First-principles data

Formula  Symmetry  Theory  Result
LiHgI3  Cmc21  r2SCAN+rVV10  quadrupole coupling size (Hg) 166 MHz; highest NQR line (Hg) 83.2 MHz
Sc2PtAu  P4/mmm  r2SCAN  quadrupole coupling size (Au) 4.74 MHz; highest NQR line (Au) 2.37 MHz
HfNb2Au6  R-3m  r2SCAN  quadrupole coupling size (Nb) 6.35 MHz; highest NQR line (Nb) 1.06 MHz; field gradient Vzz (Au) 17.4 ×10²¹ V/m²; field gradient's asymmetry (Au) 0.27; quadrupole coupling size (Au) 230 MHz; highest NQR line (Au) 116 MHz
ZrIrAl5  P4/mmm  r2SCAN  quadrupole coupling size (Ir) 153 MHz; highest NQR line (Ir) 76.3 MHz
CoIrPt6  I4/mmm  r2SCAN  quadrupole coupling size (Ir) 120 MHz; highest NQR line (Ir) 60.0 MHz
Sr2CoIr  R3m  r2SCAN+rVV10  quadrupole coupling size (Ir) 53.1 MHz; highest NQR line (Ir) 26.5 MHz
CoIr2  P-3m1  r2SCAN  quadrupole coupling size (Ir) 51.5 MHz; highest NQR line (Ir) 25.7 MHz
Ca5InAl2  I4/mcm  r2SCAN  quadrupole coupling size (Al) 9.15 MHz; highest NQR line (Al) 2.71 MHz
MnAuInTe3  Cmcm  r2SCAN+rVV10  quadrupole coupling size (Au) 343 MHz; highest NQR line (Au) 172 MHz
Ca8ZnIn2  Immm  r2SCAN  quadrupole coupling size (In) 116 MHz; highest NQR line (In) 18.9 MHz
CsHg2F8  Immm  r2SCAN  quadrupole coupling size (Hg) 162 MHz; highest NQR line (Hg) 82.6 MHz
Hf5Ni2Ir  I4/mcm  r2SCAN  quadrupole coupling size (Ir) 54.0 MHz; highest NQR line (Ir) 27.0 MHz
CaIr3Ga2  P6/mmm  r2SCAN  quadrupole coupling size (Ir) 322 MHz; highest NQR line (Ir) 164 MHz
RbAuGeSe3  C2/m  r2SCAN+rVV10  quadrupole coupling size (Au) 674 MHz; highest NQR line (Au) 337 MHz
KHgScBr6  P-31c  r2SCAN+rVV10  quadrupole coupling size (Hg) 8.92 MHz; highest NQR line (Hg) 4.46 MHz
Co2Ni6Ir  C2/m  r2SCAN  quadrupole coupling size (Ir) 85.0 MHz; highest NQR line (Ir) 45.7 MHz